Simulation summary

According to r2SCAN, LiNbO3-type LiTaO3 has a shear modulus of 92.9 GPa and a Young's modulus of 226 GPa. In the lab, LiTaO3 (R3c) shows a shear modulus of 92.02 GPa (trigonal, 298 K, Hill average of measured adiabatic single-crystal elastic constants) and a Young's modulus of 200 GPa (approximate value).
At the r2SCAN level, DyRh3B2 (P6/mmm, No. 191) shows a shear modulus of 114 GPa and a Young's modulus of 294 GPa.
According to r2SCAN, LiLuNi2B8 (Amm2, No. 38) has a shear modulus of 142 GPa and a Young's modulus of 342 GPa.
At the r2SCAN level, BaNdInO4 (Cmcm, No. 63) shows a shear modulus of 55.7 GPa and a Young's modulus of 145 GPa.
At the r2SCAN level, ThMn2B6 (Immm, No. 71) shows a shear modulus of 199.3 GPa and a Young's modulus of 453 GPa.
According to r2SCAN, perovskite NaSbO3 (Pnma, No. 62) has a shear modulus of 107 GPa and a Young's modulus of 259 GPa.
According to r2SCAN, Rh2S3 (R-3c, No. 167) has a shear modulus of 80 GPa and a Young's modulus of 205 GPa.
At the r2SCAN level, LuFe2B2 (I4/mmm, No. 139) shows a shear modulus of 99.8 GPa and a Young's modulus of 256 GPa.
According to r2SCAN, FrUTaO6 (P21, No. 4) (spin polarisation off) has a shear modulus of 55.6 GPa and a Young's modulus of 138 GPa.
According to r2SCAN, Th4Si3Te2 (P-3m1, No. 164) has a shear modulus of 40 GPa and a Young's modulus of 104 GPa.
According to r2SCAN, SrPdF4 (I4/mcm, No. 140) has a shear modulus of 24 GPa and a Young's modulus of 65 GPa.
According to r2SCAN, CsUTaO6 (Pnma, No. 62) has a shear modulus of 50 GPa and a Young's modulus of 121 GPa.
According to r2SCAN, tetragonal zircon BiVO4 has a shear modulus of 38 GPa and a Young's modulus of 103 GPa.
According to r2SCAN, dolomite CaMg(CO3)2 has a shear modulus of 48 GPa and a Young's modulus of 123 GPa. In experiments on CaMg(CO3)2 (R-3), the shear modulus is 45 GPa (dolomite, isotropic polycrystalline average) and the Young's modulus is 116.6 GPa (dolomite).
At the r²SCAN+rVV10 level, Tl2Ba3I8 (C2) shows a shear modulus of 7.8 GPa and a Young's modulus of 20.7 GPa.